| formula | space group | theory | result |
|---|---|---|---|
| SrBi2As2 | R-3m, #166 | r2SCAN+rVV10 | average atomic basin volume of strontium from Bader analysis 20.4 Å3; average atomic basin volume of bismuth from Bader analysis 31.7 Å3; average atomic basin volume of arsenic from Bader analysis 33.2 Å3 |
| La2Co2In2C | C2/m, #12 | r2SCAN | average atomic basin volume of lanthanum from Bader analysis 23.1 Å3; average atomic basin volume of cobalt from Bader analysis 17.3 Å3; average atomic basin volume of indium from Bader analysis 26.1 Å3; average atomic basin volume of carbon from Bader analysis 13.3 Å3 |
| Y2AgZn3Al4 | P-4m2, #115 | r2SCAN | average atomic basin volume of yttrium from Bader analysis 16.9 Å3; average atomic basin volume of silver from Bader analysis 25.8 Å3; average atomic basin volume of zinc from Bader analysis 24.2 Å3; average atomic basin volume of aluminum from Bader analysis 13.5 Å3 |
| WMo9 | P4/mmm, #123 | r2SCAN | average atomic basin volume of tungsten from Bader analysis 16.6 Å3; average atomic basin volume of molybdenum from Bader analysis 15.6 Å3 |